Compound	Space group	System	Functional	Remark	Highest optical phonon frequency at Γ [cm-1]
hexagonal Pd2Ge	P-62m	+1.8% shear strain between [0001] and [11-20]	PBEsol	without LO-TO splitting	248